Crystal & Space group & System & Theory & Remark & Result \\
\hline
amorphous Si3N4 with 4.3 F and 4.3 NH per nm² & - & etch step (*N)SiF3 + HCl(g) → *NH + SiClF3(g) (HCl breaking the last Si-N back bond; once the site has reacted with 2 HF), at the Si that starts bonded to F at 1.57, F at 1.57, F at 1.58 and N at 1.68 Å, whose 1.68 Å bond breaks, 1.16 nm² cell & r2SCAN+rVV10 & not checked against measurements; one patch of a glass that a learned potential made; one site of one small amorphous model; the reference surface relaxed to a lower form; the surface is metastable, as it has a lower form & reactant adsorption energy (negative if bound) -0.35 eV \\
fcc Ir Σ5 (210)[001] symmetric tilt grain boundary with W segregant & - & substitutional solute on the Ir site, 1.21 atoms nm⁻² & LAK + Landauer transport & the same calculation in r2SCAN missed its lab check on pure metals' clean boundaries; may not be converged & ΔRA relative to the clean boundary 0.076 fΩ m²; resistance–area product (RA) 0.561 fΩ m²; mean probability of electron backscattering at the interface 53.1 %; area-normalised Landauer conductance, G/A 0.9475 ×10¹⁵ S/m² \\
otherwise H-terminated Si(110) & - & loss peak (mostly the Si-H stretch of SiH bonded to three Si) in the infrared difference spectrum (after less before, reacting groups only, field normal to the surface, 20 cm-1 line width) of the step SiH2Cl2(g) → SiH2Cl* + Cl* (at two bonded surface atoms (bare Ge and bare Ge)), slab model with a cell area of 1.3 nm² & r2SCAN+rVV10 & not checked against measurements; this method's intensities are noisy on Si and Ge, and weak ones by twofold or more; the product may have lower forms & infrared (IR) absorption intensity lost per simulation cell, as for one line of the same height 26 km/mol \\
substrate-free ZrO$_{2}$ film with a thickness of 6 cation layers, cut parallel to the (100) plane of the polar Pca21 crystal & - & polar along c, each face carrying 1 H$_{2}$O per 26 Å² surface cell & HSE06 on r2SCAN+rVV10 geometries & not checked against measurements; sensitive to the arrangement of H & magnitude of the vacuum-level offset between the two faces 0.00 eV; ionisation energy change ΔIE from the bare film (bulk band-edge reference, two-face average) -0.60 eV \\
the gas-phase dissociation MoCl2Br3 → MoClBr3 + Cl & - & - & CCSD(T)//ωB97X-D3(BJ) & not checked against measurements; some of this molecule's thresholds have a large triples correction & BDE at 0 K 1.85 eV \\
Rh & Fm-3m & free-standing 1.1 nm thick (111) film, 5 atomic layers, with 8 F atoms/nm² adsorbed in an ordered layer on the top face & PBEsol on rescaled r2SCAN geometries & this method missed its lab check on elements' work functions & electron work function W, mean of the top and bottom sides 5.95 eV \\
bilayer of MoSSe (S-Mo-Se from the bottom) sliding from AbA BcB to AbA CaC stacking & - & anion positions in capital letters, lowest atomic plane first & DFT (LDA) & not checked against measurements & lattice constant (fixed at the monolayer value) 3.182 angstrom; change in the electrostatic potential step (top vacuum minus bottom vacuum) 159.6 mV; reversible 2D polarisation P$_{⊥}$ (half the absolute change in perpendicular dipole moment per unit area) 0.706 pC/m; sliding barrier (out of AbA BcB stacking) 25.60 meV per unit cell; sliding barrier per area (out of AbA BcB stacking) 2.920 meV/Å²; activation energy for sliding away from AbA CaC stacking 14.68 meV per unit cell \\
amorphous In-Ga-Zn oxide (In:Ga:Zn = 1:3:2) & - & O atom (bonded to 2 In and 1 Ga; 3.95 Å from the defect) at an O vacancy (charge 0; the missing O was bonded to 1 In, 1 Ga and 1 Zn; nearest metals Zn at 1.7 Å, In at 2.0 Å, Ga at 2.6 Å, Zn at 3.2 Å and Ga at 3.6 Å) & DFT (r2SCAN) & such values missed their lab check; a learned potential made the glass & ¹⁷O quadrupolar coupling constant C_Q 3.79 MHz; electric field gradient asymmetry parameter 0.52 \\
α-cristobalite SiO$_{2}$(101) surface with a single-silanol density of 4.9 nm⁻² & - & reaction O-AlMe(OiPr)* + NH3 → O-Al(NH2)(OiPr)* + CH4 (co-reactant's ligand exchange; following O-H* + AlMe2(OiPr) → O-AlMe(OiPr)* + CH4; the grafted Al is bonded to one O and one OH of the surface), 1.63 nm² simulation cell & rev-vdW-DF2//r2SCAN+rVV10 & r2SCAN+rVV10 missed its lab check on barriers & E$_{a}$ (relative to the adsorbed state) 1.58 eV; E$_{TS}$ − E(separated reactants) 0.78 eV; reverse activation energy from the adsorbed products 1.59 eV \\
the sublimation 1/2 Zn2(S2CNEt2)2(Et)2(s) → ZnC7H15NS2(g) & - & molecular crystal, space group P21/c, 2 formula units per primitive cell & rev-vdW-DF2 & this method missed its lab check on differences between like compounds & Δ_subE_ZPE -2.0 kJ/mol \\
fluorine adatom layer on the aluminum-terminated Al$_{3}$Ti(110) surface & - & periodic surface cell of 1.4 square nanometres & rev-vdW-DF2 & not checked against measurements; the surface itself rearranges; may be far too high, as forms that rebuild the surface were set aside & E$_{f}$ per adsorbate at 15.0 nm⁻² (average, referenced to F$_{2}$(g)) -4.43 eV; E$_{f}$ per adsorbate at 18.6 nm⁻² (average, referenced to F$_{2}$(g)) -4.39 eV \\
iridium interstitial in methylated silica glass (SiCOH) with two methyls per three silicon atoms & - & q = 0, mean over supercells & DFT (r2SCAN) & not checked against measurements; the glass is a bond-switching model; a saddle is unconfirmed; a lower path may be missing & overall barrier to travel 10 Å from the most stable position 2.42 eV \\
amorphous InGaZnO4 (cooled at 270 K/ps) & - & Ga atom (bonded to 4 O at 1.81 to 1.94 Å), defect-free, quenched sample 3 & r2SCAN with semicore states & such values missed their lab check; a learned potential made the glass & ⁷¹Ga quadrupolar coupling constant C_Q 24.4 MHz \\
bare TiN(100) slab & - & bis(ethylcyclopentadienyl)ruthenium adsorbed on a full inhibitor layer of pyrrole (bound by pyrrole → C4H4N* + ½ H2; 3.9 per nm²), less one molecule per cell,, 1.78 nm² periodic slab model & rev-vdW-DF2//r2SCAN+rVV10 & not checked against measurements; its electronic state is in doubt; the adsorbed precursor has a lower state, perhaps behind a barrier; the inhibitors move aside, over an unknown barrier & molecular E$_{ads}$, negative for exothermic adsorption -0.94 eV \\
near-interfacial V_In defect containing 3 added H atoms, a-Al$_{2}$O$_{3}$ on a-In$_{3}$GaZn$_{2}$O$_{8}$ & - & 2.3 angstroms inside the In$_{3}$GaZn$_{2}$O$_{8}$ (amorphous) from interface 1 & hybrid DFT (HSE06) & one site in one model; this method missed its lab check & a$_{iso}$ (17O, atom with the most spin, q = +1) -52.9 MHz \\
gas-phase reaction HfI4 + SiH3OSiOSiH3 → Hf(SiI(OSiH3)2)I3 & - & second reactant: a molecular model of a twofold Si, which is a silylene; surface modeled: silica & collision-limit rate theory on PBE0-D3(BJ)//ωB97X-D3(BJ) & not checked against measurements; no saddle was found, and the real rate may be far lower; the new group bends back onto the metal, which a surface may not allow; one step's saddle wasn't found in DFT; the bond is only partly broken in the product & log10 of an upper limit on the rate constant (cm³ molecule⁻¹ s⁻¹) at 100 °C in the high-pressure limit -9.7; log10 of an upper limit on the rate constant (cm³ molecule⁻¹ s⁻¹) at 200 °C in the high-pressure limit -9.6; log10 of an upper limit on the rate constant (cm³ molecule⁻¹ s⁻¹) at 300 °C in the high-pressure limit -9.6; log10 of an upper limit on the rate constant (cm³ molecule⁻¹ s⁻¹) at 400 °C in the high-pressure limit -9.7 \\
the gas-phase reaction AlMeCl2(AsH3) → AlMeCl2 + AsH3 & - & - & r2SCAN-D4//PBE0-D3(BJ) & this method missed its lab check & DH_298 (bond dissociation enthalpy) 47.3 kJ/mol \\
2H-MoSe2 & P63/mmc & La on Mo's site & r2SCAN+rVV10 with HSE06 band edges & the carriers may be the host's own; not converged with the cell's size; less sure for a partly filled d or f shell; this method missed its lab check & acceptor ionization energy (0/-1) 0.43 eV; (0/-1) defect level below the bottom of the conduction band 0.96 eV \\
hydrolytic cleavage of the indium–phosphorus bond of the InP model compound In(OH)$_{2}$(H$_{2}$O)-PH$_{2}$ by H2O in an aqueous medium & - & extra explicit H2O: 3, medium: pure water, reaction: hydrolysis & ωB97M-V/C-PCM//B3LYP-D4 & this method missed its lab check; includes the metal's uptake of water; the metal may hold too few waters & ΔG of the reactant complex vs. separated reactants (25 °C) -9.6 kJ/mol; free energy of TS1 (H transfer) relative to isolated reactants at 25 °C 81.1 kJ/mol; G$_{rel}$ of the intermediate (bond retained, no new ligand but H₂O on the metal, T = 25 °C, isolated reactants as zero) 20.6 kJ/mol; ΔG of the product complex vs. separated reactants (25 °C) 27.6 kJ/mol \\
gas-phase reaction Rh(thd)(cod) + H2 → RhH(cod) + Hthd & - & cod: 1,5-cyclooctadiene, thd: 2,2,6,6-tetramethyl-3,5-heptanedionato & transition-state theory on r2SCAN-D4//PBE0-D3(BJ) & not checked against measurements; the saddle lies below the separated products; oxidative addition wasn't searched & log10 of the rate per molecule in s⁻¹ at a co-reactant partial pressure of 100 Pa and 200 °C -8.8; log10 of the rate per molecule in s⁻¹ at a co-reactant partial pressure of 100 Pa and 300 °C -5.4; log10 of the rate per molecule in s⁻¹ at a co-reactant partial pressure of 100 Pa and 400 °C -4.0 \\
tetragonal-phase WSi$_{2}$(110) / TiN(111) (N-terminated) coincidence interface containing interstitial O & - & area per solute 0.71 nm², supercell with 4:9 surface cells, rotation angle 0.2°, in-plane strains in TiN of 1.2% and 0.4% & DFT-PBEsol & the same calculation in r2SCAN missed its lab check; an idealized interface, with no sites tried inside the TiN & Rice-Wang change in work of separation per solute atom, solute on the WSi$_{2}$ fracture surface (negative if embrittling) -1.65 eV \\
the (-101) twin boundary in monoclinic HfO2 & - & - & DFT-PBEsol & from thin grains and few k-points, so it can be tenths of an eV off & calculated bandgap 3.99 eV \\
gaseous CrOBr & - & name: bromooxochromium & CCSD(T)//ωB97X-D3(BJ) & not checked against measurements; a ground state's spin is unsure; spin-contaminated & IP_ad 9.03 eV \\
the gas-phase dissociative electron attachment e⁻ + BH2Ph → BH2⁻ + Ph & - & - & r2SCAN-D4//ωB97X-D3(BJ) & not checked against measurements; a ground state's spin is unsure & 0 K thermochemical threshold energy 4.33 eV \\
the gas-phase silylation Ir(CH2CHCH2)(CO)3 + Si2H6 → Ir(SiH3)(CO)3 + SiH3CH2CHCH2 & - & - & PW6B95-D3(BJ)//ωB97X-D3(BJ) & not checked against measurements; DFT didn't confirm the whole path; part of the path wasn't followed, so the barrier may be higher & H(TS) − ΣH(isolated starting reactants) at 298 K for step 2 of 2 on the singlet path 63.0 kJ/mol \\
monoclinic P21/c Hf$_{0.5}$Zr$_{0.5}$O$_{2}$ co-doped with Mg (3.12%) and W (3.12%) on the cation sublattice & - & relaxed lattice parameters and positions (zero stress), one Hf$_{15}$Zr$_{15}$MgWO$_{64}$ SQS, no configurational averaging & DFT (r2SCAN) & not checked against measurements & average high-frequency dielectric constant ε$_{∞}$ 4.74 \\
lone Ru adatom on the Ta-alloyed Cu(111) surface, with Ta in 25% of top-layer sites & - & - & r2SCAN+rVV10 & not checked against measurements; the adatom is metastable, as it's lower once it enters or rearranges the surface; it may sink or react before it hops; the added element's arrangement is assumed & minimum activation energy for surface diffusion by hopping 0.400 eV; exchange diffusion barrier with a surface atom 0.385 eV \\
diffusion of the interstitial O along the Σ5 (310)[001] symmetric tilt grain boundary in L12 Al3Sc & - & - & RPBE & not checked against measurements & point-defect segregation energy from bulk Al$_{3}$Sc (negative if exothermic) -0.81 eV \\
reaction Ga(O)H(g) + e⁻ → GaO⁺(g) + H⁻(g) + e⁻ & - & - & ωB97M-V//ωB97X-D3(BJ) & not checked against measurements; unsure, as CCSD(T) disagrees & 0 K thermochemical threshold energy 11.98 eV \\
gas-phase dissociation SiH(OEt)2 → SiH(OEt) + OEt & - & - & ωB97M-V//ωB97X-D3(BJ) & not checked against measurements; a structure keeps a stray imaginary mode & BDE at 0 K 3.11 eV \\
pristine W(110) & - & ordered monolayer of the alkyne C14H26 (R-C≡CH → RCC* + ½ H2, R = dodecyl), 4.04 × 10¹⁴ molecules/cm², 2 per cell & optB88-vdW on rev-vdW-DF2 geometries & not checked against measurements & reaction energy per molecule relative to the uncoated surface and gas-phase molecules (negative = favorable) -4.84 eV \\
α-AlF$_{3}$(01-12) with an added AlF$_{3}$ monomer & - & reaction Al* + F* + Sn(acac)2(g) → Al(acac)* + SnF(acac)(g) at the added Al atom (originally bonded to 5 F), in-plane supercell area: 1.92 nm2 & HSE06-D3(BJ)//r2SCAN+rVV10 & not checked against measurements; a state may be metastable & reaction energy of ligand uptake -0.90 eV \\